Calculated properties

Q: What does RPBE give for a single aluminum atom on the (110) face of tantalum (remark: the same calculation in r2SCAN+rVV10 missed its lab check on barriers)?
A: The hopping diffusion barrier in the easiest direction is 0.375 eV.

Q: What does DFT-PBEsol give for an isolated Mo adatom on 1 ML pseudomorphic Ag/Mo(110) (remark: not checked against measurements; the clean slab's structure differs between functionals; the added element's arrangement is assumed)?
A: The hopping diffusion barrier in the easiest direction is 0.266 eV.

Task: estimate the r2SCAN+rVV10 result for a single hydrogen atom on the (0001) face of ruthenium (remark: this method missed its lab check on barriers; the program warned about an electronic state).
Answer: hopping diffusion barrier in the easiest direction 0.146 eV

Q: What does DFT-PBEsol give for one Ru adatom on 0.25 ML I/Cu(111) (remark: not checked against measurements; the adatom is metastable, as it's lower once it enters or rearranges the surface; functionals disagree on its spin; the added element's arrangement is assumed)?
A: The hopping diffusion barrier in the easiest direction is 0.216 eV.